Calculated properties

| Crystal | Symmetry | System | measured | Functional | Remark | Result |
|---|---|---|---|---|---|---|
| LiCrSSe | R3m, No. 160 | neutral missing S atom, supercell of 28 atoms | - | WC | - | net spin moment of the cell 23 μB; largest spin moment on one atom 3.085 μB |
| bct In | - | - | band gap 0 eV (a metal, no gap) | WC | - | computed band gap 0.0 eV |
| Ba2PCl(11-20) | R-3m, No. 166 | film 9.1 angstroms in thickness | - | HSE06@PBE | - | ionization energy 3.4 eV |
| NbSe2 | - | free-standing 2D crystal, biaxial strain ε_∥ = -0.75% | - | LDA | - | lattice constant a 3.374 Å; height between the outermost atoms 3.343 Å |
| FeCoNi2(110) | P4mm, No. 99 | film 3.5 angstroms in thickness | - | PBEsol | - | net magnetic moment 1.5 μB/atom |
| B2PSb | P3m1, No. 156 | - | - | PBE | - | lattice constant a 3.458 Å; lattice constant c 5.752 Å; density 4.860 g/cm³; mean distance to the nearest neighbour 2.048 Å; shortest distance between two atoms 1.960 Å |
| Mn2P2As3Br2Cl | Cm | - | - | vdW-DF-cx | doubtful: it includes the strain energy of another functional's geometry | energy of mixing from Mn2P2As3Cl3 and Mn2P2As3Br3 in the P31m structure 0.996 meV/atom |
| CdI2-type HfSe2 | - | free-standing 2D crystal, 2L | - | LDA | - | electron affinity 5.3 eV |